Computed values

LDA predicts that substitutional lithium on the iron site (LiFe) in Co2FeAl [Fm-3m, #225] (1 in 8) (remark: doubtful: it includes the strain energy of another functional's geometry) has a substitution energy of 0.19 eV. r²SCAN predicts that a WP4(001) slab [C2/c, #15] (10.9 Å film) has a near-Fermi-level density of states (DOS, window half-width ≈ 0.2 eV) of 0.319 states/eV per atom. r²SCAN+SOC predicts that a neutral Sc vacancy (next to 1 Cu, 4 Ir, 3 Mg and 6 Sc) in MgSc4Ir2Cu [R-3m] (32-atom cell) has a near-Fermi-level density of states (DOS, window half-width ≈ 0.4 eV) of 0.610 states/eV per atom. HSE06 predicts that a La2Pd6P(0001) slab [R-3m, #166] (17.0 Å film) (remark: doubtful: it includes the strain energy of another functional's geometry) has a surface energy of 0.90 J m⁻². PBEsol gives BiSb3O2S4 [Cm, #8] a heat of formation of -0.65 eV/atom. optPBE-vdW gives Nb substituting for Ti in TiPd2Zn [I4/mmm] (1 in 8) (remark: doubtful: it includes the strain energy of another functional's geometry) a substitution energy of 1.17 eV. PBEsol predicts that a Cs2AuMnBr6(100) slab [I4/mmm, #139] (7.7 Å film) has a calculated band gap of 1.33 eV. r²SCAN predicts that Ta5Cu4Ge4 [P-1, #2] has a near-Fermi-level density of states (DOS, window half-width ≈ 0.4 eV) of 0.277 states/eV per atom.